First-principles data

crystal, space group, system, measured, theory, remark, electron affinity [eV]
Sr2MgSb2, Cmc21, "(110) surface, 9.2 Å film", -, HSE06, -, 2.14
rhombohedral bismuth telluride (Bi₂Te₃), "R3m, No. 160", "nanosheet, 3 layers thick", Bi2Te3 (R-3m): electron affinity 5.2 eV, r2SCAN+D4, doubtful, 4.52
ScSb3Se4Te2, -, sheet, -, revTPSS, doubtful, 4.79
rhombohedral ordered InP₀.₇₅As₀.₂₅(112̄0), "R3m, No. 160", 6.3 Å slab, -, HSE06, -, 4.34
orthorhombic MgCd₂S₂Se(100), "Imm2, No. 44", 4.1 Å slab, -, mTASK, -, 2.16
monoclinic CdZn₂Se₃(010), "Cc, No. 9", 12.3 Å slab, -, mBEEF, -, 4.07
tetragonal RaPo₃(100), "P4/mbm, No. 127", 8.2 Å slab, -, PBEsol, -, 4.04
monoclinic ordered Hf₀.₈Zr₀.₂Se₂, "C2/m, No. 12", "nanosheet, 1-layer-thick film", -, TM, -, 4.96